Q: What does r²SCAN with HSE06 band edges give for an As interstitial in YAG (Y3Al5O12) [Ia-3d, no. 230] (remark: a lower state may be missing; an unsure finite-size correction; such peaks were too low in GaN)?
A: The emission peak if radiative (electron capture at charge +5) is 1.86 eV.

Q: What does HSE06-D3//r²SCAN+rVV10 give for H2S/fluorinated rutile-SnO2(110) (F_t 4.7 nm⁻², F_br 4.7 nm⁻²) (coverage 0.78 × 10¹⁴ cm⁻², molecular state) (remark: not checked against measurements; depends on the slab's thickness)?
A: The adsorption energy (negative if bound) is -0.43 eV.

Q: What does transition-state theory on PBEsol with r²SCAN+rVV10's prefactor give for one Ir ad-atom on Ir(111), θ_N = 1/4 (remark: not checked against measurements; the added element's arrangement is assumed)?
A: The rate per path of hopping in the easiest direction (25 °C) is 0.0075 s⁻¹, the rate per path of hopping in the easiest direction (100 °C) is 6.6 s⁻¹, the rate per path of hopping in the easiest direction (250 °C) is 15000 s⁻¹ and the rate per path of hopping in the easiest direction (400 °C) is 1.1e+06 s⁻¹.

Task: estimate the ωB97M-V//ωB97X-D3(BJ) result for the gas-phase dissociation Ta(NEt)F3 → TaF3 + NEt (remark: not checked against measurements).
Answer: bond dissociation energy at 0 K 5.63 eV

Task: estimate the r2SCAN result for orthorhombic Pca2_1 Hf0.5Zr0.5O2:Sc (6.25% of cation sites) with compensating vacancies on 1.56% and additional uncompensated vacancies on 1.56% of the O sites (cell relaxed to zero stress, single Hf15Zr15Sc2O62 SQS, all units switched together through Pbcm, oxygen penetrating the cation planes) (remark: the same calculation in r2SCAN+rVV10 missed its lab check; real films switch at far lower fields).
Answer: intrinsic coercive field from the path's steepest slope (forward) 16.8 MV/cm and intrinsic coercive field from the path's steepest slope (backward) 16.5 MV/cm

Task: estimate the BEEF-vdW on rev-vdW-DF2 geometries result for an ordered monolayer of the amine C6H7N (R-NH2 → RNH2*, R = phenyl) on clean Cu(111) single-crystal surface (remark: this kind of calculation missed its lab check; at one density or more, not every molecule is bonded to the surface).
Answer: packing density with the lowest energy per molecule (out of 3.64, 4.55 and 5.21) 3.64 molecules/nm²

Q: What does r²SCAN on r²SCAN+rVV10 geometries give for a surface Si atom (bonded to 4 Ni and Si, and to Ni of the adsorbate; level with the adsorbate-free surface's top heavy atom) beside reacted Ni(CO)4 (split into C3NiO3 (on Ni and Si) and CO (on Ni)) on bare NiSi (010) substrate (Pnma axes, b < a, c) (coverage 0.89 × 10¹⁴ cm⁻²) (remark: the thin slab distorts; the surface is metastable, as it has a lower form; other products may be lower)?
A: The Bader charge of Si (ground state) is 0.44 e and the Bader charge of Si (with the core hole, counting its charge) is -0.38 e.

Q: What does r²SCAN + harmonic transition-state theory give for a Si dangling bond back-bonded to three O atoms near the interface of SiO2 on Si0.75Ge0.25(001) strained to Si (3.6 Å into the amorphous SiO2 from interface 2, total charge +1, reaction: Si-H + H on an anion → bare Si + H2) (remark: one path at one site in one model; only H's modes are counted; no tunnelling; the same calculation in HSE06 missed its lab check)?
A: The kinetic isotope effect on the forward rate, hydrogen over deuterium (at 125 °C) is 4.1, the kinetic isotope effect on the forward rate, hydrogen over deuterium (at 400 °C) is 2.5, the kinetic isotope effect on the reverse rate, hydrogen over deuterium (at 125 °C) is 1.7 and the kinetic isotope effect on the reverse rate, hydrogen over deuterium (at 400 °C) is 1.8.